Within GFN1-xTB (tight binding), PtIr₇ (space group Fmm2) (+3% strain along the [001] axis, no transverse cell relaxation) is found to have an E_strain of 13.27 meV atom⁻¹ and a σ (uniaxial, tension positive) of 7.805 GPa. Within PET-OMat-S (machine-learned potential), Rh₈MoTa (space group Cmmm) ((001) in-plane biaxial strain of +2%, no out-of-plane cell relaxation) is found to have an E_strain of 18.89 meV atom⁻¹ and a mean in-plane stress (negative in compression) of 9.767 GPa. ordered Nb₂In₀.₅Ga₀.₅C (space group P6̄m2) (under biaxial strain of -0.8% in the (0001) plane) was studied in PET-MAD-S 1.6 (machine-learned potential), where its E_strain equals 1.600 meV atom⁻¹ and its mean in-plane stress (negative in compression) equals -2.149 GPa. Within GFN1-xTB (tight binding), PtRu₇ (space group Fmm2) ([010] axis strained uniaxially by -2%) is found to have an E_strain of 5.876 meV atom⁻¹ and a σ (uniaxial, tension positive) of -7.167 GPa. scheelite-type calcium molybdenum oxide (space group I4₁/a) ([110]–[001] shear strain: +6.75%) was studied in r2SCAN meta-GGA, where its E_strain equals 6.924 meV atom⁻¹ and its stress in shear equals 2.486 GPa. Within r2SCAN meta-GGA, FeSi-type ruthenium monosilicide (space group P2₁3) ([110] axis strained uniaxially by +2.4%) is found to have an E_strain of 6.805 meV atom⁻¹ and a σ (uniaxial, tension positive) of 6.912 GPa. Within MACE-MPA-0 (machine-learned potential), Hf8NiPd (space group P4/mmm) (-2% uniaxial strain along [110]) is found to have an E_strain of 1.934 meV atom⁻¹ and a σ (uniaxial, tension positive) of -1.490 GPa. Pt2SnGeSe2 (space group P21) (-4.5% biaxial strain in the (001) plane) was studied in r2SCAN meta-GGA, where its E_strain equals 74.97 meV atom⁻¹ and its mean in-plane stress (negative in compression) equals -14.08 GPa. Within WC, CaSb (space group P6₃/mmc) (under biaxial strain of +4.5% in the (0001) plane) (remark: doubtful: the k-mesh, or the interpolation on it, may be too coarse) is found to have an E_strain of 30.95 meV atom⁻¹ and a mean in-plane stress (negative in compression) of 3.148 GPa. Within MACE-MPA-0 (machine-learned potential), BiPd₂Te (space group P6̄m2) ([11̄00] axis strained uniaxially by -1.2%) is found to have an E_strain of 0.566 meV atom⁻¹ and a σ (uniaxial, tension positive) of -0.659 GPa. Within GFN1-xTB (tight binding), ordered In₀.₇₅Al₀.₂₅P₀.₇₅As₀.₂₅ (space group P3m1) ((0001) in-plane biaxial strain of -2.25%, no out-of-plane cell relaxation) is found to have an E_strain of 12.18 meV atom⁻¹ and a mean in-plane stress (negative in compression) of -3.578 GPa. Tl₃AsS₃ (space group R3m) (under biaxial strain of +1.6% in the (0001) plane) was studied in LAK, where its E_strain equals 1.022 meV atom⁻¹ and its mean in-plane stress (negative in compression) equals 0.354 GPa. Within MACE-MPA-0 (machine-learned potential), MoWRuO₈ (space group Cm) (under biaxial strain of +0.75% in the (100) plane) is found to have an E_strain of 1.817 meV atom⁻¹ and a mean in-plane stress (negative in compression) of 2.702 GPa. Within SevenNet-0 (machine-learned potential), Zn₂Cd₅Se₂Te₅ (space group R3m) (+2.4% strain along the [0001] axis, no transverse cell relaxation) is found to have an E_strain of 3.539 meV atom⁻¹ and a σ (uniaxial, tension positive) of 1.436 GPa. Pd₃V (space group Pm3̄m) ([001] axis strained uniaxially by +1.5%) was studied in MEAM (force field), where its E_strain equals 1.102 meV atom⁻¹ and its σ (uniaxial, tension positive) equals 1.657 GPa. Within SevenNet-0+D3(BJ) (machine-learned potential), Cu₂ScLuO₂Se₂ (space group P4mm) (-4.5% strain along the [110] axis, no transverse cell relaxation) is found to have an E_strain of 20.00 meV atom⁻¹ and a σ (uniaxial, tension positive) of -10.21 GPa. ordered Hg₀.₁₂₅Cd₀.₃₇₅Zn₀.₅Te (space group R3m) ([0001]–[11̄00] shear strain: +1.2%) was studied in MACE-MPA-0 (machine-learned potential), where its E_strain equals 0.194 meV atom⁻¹ and its stress in shear equals 0.157 GPa. Within rev-vdW-DF2, Ge₂S₃H₂ (space group R3̄) (under biaxial strain of +1.5% in the (0001) plane) is found to have an E_strain of 0.206 meV atom⁻¹ and a mean in-plane stress (negative in compression) of 0.218 GPa. ordered Ga₀.₂Al₀.₈N (space group I4̄) ([110] axis strained uniaxially by +1%) was studied in PET-OMat-S (machine-learned potential), where its E_strain equals 0.912 meV atom⁻¹ and its σ (uniaxial, tension positive) equals 2.629 GPa. Within PET-OMAD-S+D3(BJ) (machine-learned potential), ordered RbTe₀.₇₅Se₀.₂₅ (space group Pm) (under biaxial strain of -1.5% in the (001) plane) is found to have an E_strain of 2.024 meV atom⁻¹ and a mean in-plane stress (negative in compression) of -0.680 GPa. potassium hexafluorophosphate (KPF₆) (space group R3̄) ([0001]–[112̄0] shear strain: +1.8%) was studied in r2SCAN meta-GGA, where its E_strain equals 0.118 meV atom⁻¹ and its stress in shear equals 0.148 GPa. Within rVV10, CdTeMoO6 (space group P-421m) (+2% uniaxial strain along [110]) is found to have an E_strain of 1.877 meV atom⁻¹ and a σ (uniaxial, tension positive) of 2.053 GPa. A15 wolfram ([110] axis strained uniaxially by -1.5%) was studied in PET-OMat-S (machine-learned potential), where its E_strain equals 3.388 meV atom⁻¹ and its σ (uniaxial, tension positive) equals -4.453 GPa. Ni₆CoFe (space group Cmcm) (under biaxial strain of -0.5% in the (010) plane) was studied in MACE-MPA-0 (machine-learned potential), where its E_strain equals 0.516 meV atom⁻¹ and its mean in-plane stress (negative in compression) equals -1.517 GPa. Zn₆MgSe₅Te₂ (space group R3m) (under biaxial strain of -1.6% in the (0001) plane) was studied in PET-OMAD-S (machine-learned potential), where its E_strain equals 4.226 meV atom⁻¹ and its mean in-plane stress (negative in compression) equals -1.771 GPa. Within DFT (PBEsol), SrHOCl (space group P6₃mc) (under biaxial strain of +0.75% in the (112̄0) plane) is found to have an E_strain of 0.298 meV atom⁻¹ and a mean in-plane stress (negative in compression) of 0.491 GPa. AlB2-type molybdenum diboride ([11̄00] axis strained uniaxially by +1%) was studied in PET-OMAD-S (machine-learned potential), where its E_strain equals 1.167 meV atom⁻¹ and its σ (uniaxial, tension positive) equals 4.441 GPa. Within DFT (PBEsol), Al₃Cr (space group I4/mmm) ([001] axis strained uniaxially by +2%) (remark: not the ground state) is found to have an E_strain of 3.231 meV atom⁻¹ and a σ (uniaxial, tension positive) of 3.733 GPa. Within MACE-MPA-0 (machine-learned potential), magnesium metasilicate (MgSiO₃) (space group P2₁/c) (under biaxial strain of +1% in the (100) plane) is found to have an E_strain of 0.873 meV atom⁻¹ and a mean in-plane stress (negative in compression) of 1.215 GPa. Within PET-OMAD-S (machine-learned potential), an atomically thin sheet of Sn₃TiSe₈ (uniaxial strain ε_yy = +0.75%, y in-plane and ⊥ shortest lattice vector) is found to have an E_strain of 0.372 meV atom⁻¹ and a 2D uniaxial stress σ (positive in tension) of 0.388 N/m. ordered Mg₀.₅Cd₀.₅S₀.₅Se₀.₅ (space group R3m) ([0001] axis strained uniaxially by -0.75%) was studied in MACE-MPA-0 (machine-learned potential), where its E_strain equals 0.289 meV atom⁻¹ and its σ (uniaxial, tension positive) equals -0.464 GPa. Within DFT (PBEsol), V₄Ag₃CuO₁₂ (space group Immm) ((001) in-plane biaxial strain of +3%, no out-of-plane cell relaxation) is found to have an E_strain of 28.02 meV atom⁻¹ and a mean in-plane stress (negative in compression) of 14.52 GPa.